monoclinic CoPdNi₂Si₈ in Cm by MACE-MPA-0 (machine-learned potential) -> volume 14.0 Å³ per atom
rhombohedral Al₄PAs₂Sb in R3m, -0.5% [0001] uniaxial strain by MACE-MPA-0 (machine-learned potential) -> volume 23.9 Å³ per atom
orthorhombic ordered Sn₀.₅Ge₀.₅O₂ in Pmn2₁ by WC -> volume 11.1 Å³ per atom
CuAu-ordered GaAs₀.₅P₀.₅, -3% equibiaxial strain in (001) by PW91 -> volume 21.4 Å³ per atom
rhombohedral AsMn₂SbO₆ in R3m, +1.5% equibiaxial strain in (0001) by PBE -> volume 13.4 Å³ per atom
CaCdO2 in P4/mmm, +3.6% biaxial strain in the (001) plane by LDA -> volume 13.3 Å³ per atom
tetragonal ordered ZnS₀.₅Te₀.₅ in P-4m2 by PBE -> volume 24.6 Å³ per atom
orthorhombic TaMo₃S₈ in Imm2, +4.5% equibiaxial strain in (010) by r2SCAN+D3(BJ) -> volume 19.6 Å³ per atom